Task: estimate the MS-B86bl result for Mg2Cu4Si2S2SbTe5 (P1) (far pair) (remark: doubtful: it includes the strain energy of another functional's geometry).
Answer: pair interaction energy E_int (negative values indicate attraction) -0.029 eV

Q: What does PBEsol give for D019 MoIr3?
A: The E_form is -0.35 eV atom⁻¹.

Task: estimate the r2SCAN result for a neutral Sn-on-Se antisite defect (Sn_Se) (next to 6 Pb) in Pb2Cd2SnSe5 (C2/m) (30 atoms per supercell, pure elements as reference).
Answer: ΔEf 3.06 eV

Q: What does PBEsol+U give for the (010) surface of FeBi2SnO6 (P2_1/c) (9.0 Å thick)?
A: The electron affinity is 3.57 eV.

Q: What does HSE06 give for SrBiO2Br (P2_1/m)?
A: The min. internuclear distance is 2.067 angstrom.

Q: What does HSE06 give for In substituting for Hg in Cd3HgS3Se (Cm) (1 in 4)?
A: The calculated largest spacing between adjacent energy levels near the Fermi level is 1.181 eV and the calculated energy gap between occupied and unoccupied states is 0.000 eV.

Task: estimate the r2SCAN result for the (001) surface of VW (Imma) (8.7 Å thick).
Answer: mean nearest-neighbour distance 2.618 angstrom, slab thickness between the outermost nuclei 6.454 angstrom and min. internuclear distance 2.606 angstrom

Q: What does HSE06 give for the (100) surface of Ba2Ca2SbBiS (I4mm) (5.2 Å thick)?
A: The electron affinity is 1.70 eV.

Task: estimate the r2SCAN result for Hf on the Ta site (Hf_Ta) (site 1 of 2) in Ta3Mo13 (Amm2) (1-in-6 replacement).
Answer: lattice parameter a 8.989 angstrom, unit cell dimension b 6.367 angstrom, lattice constant c 8.992 angstrom, average nearest-neighbor distance at the 8-coordinate dopant site 2.791 angstrom and relative variation of the volume per atom 0.421 %

Task: estimate the HSE06 result for the (10-10) surface of LaScNi2Ga2 (P-3m1) (3.7 Å thick).
Answer: density of states within about 0.2 eV of the Fermi energy 0.640 states/eV per atom

Task: estimate the vdW-DF-cx result for the (100) surface of IrRhCo2 (I-4m2) (3.6 Å thick).
Answer: work function φ 4.67 eV

Q: What does r2SCAN+rVV10 give for Y6LuGaO (F-43m)?
A: The density of states within about 0.4 eV of the Fermi energy is 0.845 states/eV per atom.

Q: What does HISS give for Fe3Pt2Ni (P4/mmm)?
A: The density of states within about 0.2 eV of the Fermi energy is 0.266 states/eV per atom, the spin polarisation near the Fermi level is -21.89 % and the largest local spin magnetic moment μ_spin is 3.443 Bohr magnetons.

Task: estimate the LAK result for Si on the Ti site (Si_Ti) in Sn2TiO4 (P4_2/mbc) (1-in-4 replacement) (remark: doubtful: it includes the strain energy of another functional's geometry).
Answer: substitution energy E_sub 2.60 eV

Task: estimate the HSE06 result for the (010) surface of Ca3Al2Si2 (Immm) (8.9 Å thick).
Answer: calculated VBM–CBM gap 0.00 eV

Q: What does r2SCAN give for Ag on the Ni site (Ag_Ni) in Pt7Ni (Fm-3m) (1-in-4 replacement)?
A: The substitution energy E_sub is 0.02 eV.

Q: What does LDA give for Cs5Hg19 (I4/m)?
A: The density of states within about 0.4 eV of the Fermi energy is 0.428 states/eV per atom.

Q: What does PBEsol give for the (010) surface of BeHgS2 (Pmn2_1) (15.3 Å thick)?
A: The IP is 5.46 eV.

Q: What does mBEEF give for USSe (Pnma) (remark: doubtful: it includes the strain energy of another functional's geometry)?
A: The E_form is -1.14 eV atom⁻¹.

Task: estimate the r2SCAN result for ordered Zr1.25Ti0.75CdAu (Pm).
Answer: mean interatomic distance between titanium and its 9 nearest neighbouring atoms 2.961 angstrom and mean interatomic distance between zirconium and its 9 nearest neighbouring atoms 3.012 angstrom

Task: estimate the PET-MAD-S 1.6+D3(BJ) (machine-learned potential) result for ordered SrSi0.75Ge0.25F (Pm).
Answer: transverse acoustic velocity vT in polycrystalline form 2.940 km/s and Debye temperature from elastic constants 359.1 K

Task: estimate the r2SCAN result for Y2Pd4GaSn3 (P-4m2).
Answer: lattice parameter a 4.383 angstrom and lattice constant c 10.82 angstrom

Q: What does PBEsol+D3(BJ) give for a neutral interstitial H atom (H_i) in ordered Ga0.5Al0.5N (P4/nmm) (32 atoms per supercell, pure elements as reference) (remark: doubtful: it includes the strain energy of another functional's geometry)?
A: The ΔEf is 2.95 eV.

Q: What does HSEsol give for a neutral C vacancy (V_C) in La9In3C2 (P-3m1) (28-atom supercell)?
A: The density of states within about 0.4 eV of the Fermi energy is 0.714 states/eV per atom.